Calculated properties

Nb (Im-3m), vacancy-mediated migration of La, Nb-site substitutional–vacancy pair, vacancy also on the Nb site
functional: r2SCAN meta-GGA
Bader charge on La at the saddle point: 0.34 e
transition-state lanthanum magnetic moment: 0 Bohr magnetons
relaxation volume at the saddle point: 2.2 Å³
minimum La-Nb distance at the transition state: 2.88 angstrom

Ag (Fm-3m), substitutional La (La_Ag)
functional: r2SCAN meta-GGA
La Bader charge: 1.46 e
La magnetic moment: 0 Bohr magnetons
V_rel: 19.0 Å³
d_min(La-Ag): 3.04 angstrom

interstitial La in amorphous WSi2, initial guess: largest voids, structure relaxed, mean across sites
functional: r2SCAN meta-GGA
remark: a learned potential made the glass
Bader charge of La at the saddle point of the lowest-barrier hop: 1.25 e
VB(La) at the TS of the lowest-Ea hop: 19.3 Å³
magnetic moment of La at the saddle point of the lowest-barrier hop: 0 Bohr magnetons
closest-atom distance from La at the transition state of the lowest-barrier diffusion hop: 2.79 angstrom

Mo (Im-3m), substitutional La (La_Mo)
functional: r2SCAN meta-GGA
La Bader charge: 0.43 e
La magnetic moment: 0 Bohr magnetons
V_rel: 8.8 Å³
d_min(La-Mo): 2.79 angstrom

Ta5N6 (P6_3/mcm), La at the Ta position (La_Ta), energetically preferred site among the inequivalent ones
functional: r2SCAN meta-GGA
La Bader charge: 1.70 e
La magnetic moment: 0 Bohr magnetons
V_rel: 14.6 Å³
d_min(La-N): 2.33 angstrom

Ti2AlC (P6_3/mmc), vacancy-mediated migration of La, Al-site substitutional–vacancy pair, vacancy also on the Al site
functional: r2SCAN meta-GGA
Bader charge on La at the saddle point: 0.18 e
transition-state lanthanum magnetic moment: 0 Bohr magnetons
relaxation volume at the saddle point: 11.6 Å³
minimum La-Ti distance at the transition state: 2.63 angstrom
minimum La-Al distance at the transition state: 3.09 angstrom

HfB2 (P6/mmm), vacancy-mediated migration of La, Hf-site substitutional–vacancy pair, vacancy also on the Hf site
functional: r2SCAN meta-GGA
Bader charge on La in the most stable configuration: 1.22 e
magnetic moment of the lanthanum atom in the minimum-energy configuration: 0 Bohr magnetons
relaxation volume in the lowest-energy state: 9.8 Å³
shortest La-B distance in the lowest-energy state: 2.56 angstrom
shortest La-Hf distance in the lowest-energy state: 3.08 angstrom

Ru2Al3 (I4/mmm), La migration by the vacancy mechanism, on Al's site, paired with a vacancy of Al
functional: r2SCAN meta-GGA
Bader charge on La in the most stable configuration: 0.86 e
magnetic moment of the lanthanum atom in the minimum-energy configuration: 0 Bohr magnetons
relaxation volume in the lowest-energy state: 7.5 Å³
shortest La-Ru distance in the lowest-energy state: 2.44 angstrom
shortest La-Al distance in the lowest-energy state: 2.80 angstrom

interstitial La in amorphous W4N, initial guess: largest voids, structure relaxed, mean across sites
functional: r2SCAN meta-GGA
remark: a learned potential made the glass
Bader charge of La at the saddle point of the lowest-barrier hop: 1.12 e
VB(La) at the TS of the lowest-Ea hop: 18.5 Å³
magnetic moment of La at the saddle point of the lowest-barrier hop: 0 Bohr magnetons
closest-atom distance from La at the transition state of the lowest-barrier diffusion hop: 2.44 angstrom